First-principles data

| Crystal | Space group | Method | Remark | Result |
|---|---|---|---|---|
| Cu2GaInO4 | P2/m, no. 10 | RPBE | - | ΔEf -1.07 eV/atom |
| bcc silver | - | PBE+D3 | doubtful | energy relative to the face-centred cubic (fcc) structure 37.68 meV/atom |